First-principles data

| crystal | system | method | remark | result |
|---|---|---|---|---|
| SiO₂(101) (α-cristobalite, 4.9 single silanols/nm²) | band of the rock of CH3 bonded to O (4 modes per cell) at the reacting site after the step O-H* + SiPh(OMe)3 → O-SiPh(OMe)2* + MeOH, 1.6 nm² per periodic cell | r2SCAN+rVV10 | such values missed their lab check in r2SCAN+rVV10; the product may have lower forms | harmonic wavenumber (intensity-weighted mean) 1195 cm-1; harmonic wavenumber with D in place of H 920 cm-1 |
| (110)-oriented Si with H surface termination | band of the Ge-H stretch of GeH bonded to Ge and two Si (2 modes per cell) at the reacting site before the step H* + H* → H2(g) (at two bonded surface atoms (Ge-H and Ge-H)), 1.3 nm² per periodic cell | r2SCAN+rVV10 | - | harmonic wavenumber (intensity-weighted mean) 2066 cm-1; anharmonic wavenumber (Morse estimate) 1985 cm-1; harmonic wavenumber with D in place of H 1471 cm-1 |
| surface-hydroxylated α-Al₂O₃(0001) with bridge-bonded OH at an areal density of 15.3 nm⁻² | band of the O-H stretch of hydrogen-bonded OH bonded to two Al (one mode per cell) at the reacting site before the step O-H* + O-HfCl3* → (O)2HfCl2* + HCl (earlier: HfCl4 binds at O-H and loses Cl as HCl), 1.4 nm² per periodic cell | r2SCAN+rVV10 | such values missed their lab check in r2SCAN+rVV10 | harmonic wavenumber 3608 cm-1; harmonic wavenumber with D in place of H 2627 cm-1 |
| monoclinic HfO₂ | H–Sn complex (Hᵢ–Sn_Hf), charge +1, C1 symmetry, local vibrational mode: the 2nd highest of 2, a bend or wag of H across its bond to O | r2SCAN | - | harmonic wavenumber 986 cm-1; harmonic wavenumber (¹⁸O in place of ¹⁶O at an O 0.98 Å from the defect's H) 983 cm-1 |
| beta-Si₃N₄ | C–C complex (C_Si–C_N), charge +2, C1 but nearly Cs symmetry, local vibrational mode: the 3rd highest of 3, shared by the defect's C and C, in a phonon gap | r2SCAN | its lab check passed, but had no case like this; may lie within the host's longitudinal optical band | harmonic wavenumber 766 cm-1 |